First-principles data

tetragonal Zn6CTeCl6 (P4/mmm)
functional: HSE12s
calculated energy band gap: 0.0 eV

monoclinic CsNaO2 (C2/c)
functional: GW (G0W0 from r²SCAN)
calculated energy band gap: 4.1 eV

cubic Laves phase UAl2
functional: WC
calculated energy band gap: 0.0 eV
experimental value: band gap 0 eV (a metal, no gap)

trigonal Fe9Al2Zn (P-3m1)
functional: hybrid DFT (HSE06)
calculated energy band gap: 0.0 eV